[PBE] PtCu in Cmmm, on the lattice of NiCu: mean distance to the nearest neighbour = 2.458 Å, mean distance from the Pt site to its 14 nearest neighbours = 2.622 Å
[PBEsol] Pb4SnSe5 in I4/mmm, +3% biaxial strain in the (001) plane, other dimensions held: mean distance to the nearest neighbour = 3.017 Å, shortest distance from Pb to its first shell of neighbours = 3.019 Å, longest distance from Pb to its first shell of neighbours = 3.127 Å
[PBEsol] Mn3Ni2AgP3 in Amm2, #38, +1.6% equibiaxial strain in (001), other strain components zero: mean distance to the nearest neighbour = 2.275 Å, shortest distance from Ag to its first shell of neighbours = 2.417 Å, longest distance from Ag to its first shell of neighbours = 2.832 Å
[PBE] Sc4GaB2N7 in Cm, #8, constrained to the Sc4InB2N7 lattice: mean distance to the nearest neighbour = 1.821 Å, mean distance from the Ga site to its 3 nearest neighbours = 1.915 Å
[PBEsol] HfZrTi2O8 in P-4m2, #115, -2.4% equibiaxial strain in (110), other strain components zero: mean distance to the nearest neighbour = 1.950 Å, shortest distance from Ti to its first shell of neighbours = 1.939 Å, longest distance from Ti to its first shell of neighbours = 1.946 Å
[PBE] PbSiGe2 in Pmm2, #25, [100] axis strained by +4.5%, remaining dimensions unchanged: mean distance to the nearest neighbour = 2.594 Å, shortest distance from Pb to its first shell of neighbours = 2.703 Å, longest distance from Pb to its first shell of neighbours = 2.765 Å
[PBEsol] calcium pyrotantalate (Ca2Ta2O7) in Fd-3m, #227, +1.5% equibiaxial strain in (111), other strain components zero: mean distance to the nearest neighbour = 2.063 Å, shortest distance from O to its first shell of neighbours = 1.976 Å, longest distance from O to its first shell of neighbours = 2.284 Å
[r2SCAN] Cs2AuAsI6 in P4/mmm, on the lattice of Cs2AuSbI6: mean distance to the nearest neighbour = 3.167 Å, mean distance from the As site to its 6 nearest neighbours = 2.932 Å
[PBEsol] GeSi5 in C2/m, #12, [010] axis strained by +2%, remaining dimensions unchanged: mean distance to the nearest neighbour = 2.367 Å, shortest distance from Si to its first shell of neighbours = 2.353 Å, longest distance from Si to its first shell of neighbours = 2.417 Å
[r2SCAN] KScTi2O6 in Amm2, #38, constrained to the KScZr2O6 lattice: mean distance to the nearest neighbour = 1.965 Å, mean distance from the Ti site to its 6 nearest neighbours = 2.110 Å
[r2SCAN] InS, sheet, +1% biaxial strain in its plane: mean distance to the nearest neighbour = 2.537 Å, height between the outermost atoms = 3.054 Å, shortest distance from S to its first shell of neighbours = 2.537 Å, longest distance from S to its first shell of neighbours = 2.582 Å
[PBE+D3(BJ)] MoReTe4 in Cm, #8, sheared by +1.5% between the [010] and [100] axes: mean distance to the nearest neighbour = 2.684 Å, shortest distance from Re to its first shell of neighbours = 2.650 Å, longest distance from Re to its first shell of neighbours = 3.392 Å
[r2SCAN+D3(BJ)] LiCl in I4/mmm (remark: doubtful): mean distance to the nearest neighbour = 2.435 Å, shortest distance from Li to another atom = 2.435 Å
[r2SCAN] SnCdSe2, nanosheet, constrained to the SnHgSe2 lattice: mean distance to the nearest neighbour = 2.624 Å, height between the outermost atoms = 3.402 Å, mean distance from the Cd site to its 3 nearest neighbours = 2.695 Å
[PBEsol] Hg3Zn2SeTe4 in R3m, -1.5% biaxial strain in the (0001) plane, other dimensions held: mean distance to the nearest neighbour = 2.649 Å, shortest distance from Te to its first shell of neighbours = 2.600 Å, longest distance from Te to its first shell of neighbours = 2.764 Å
[rev-vdW-DF2] ReSSe in P-3m1, #164, constrained to the NbSSe lattice: mean distance to the nearest neighbour = 2.450 Å, mean distance from the Re site to its 6 nearest neighbours = 2.473 Å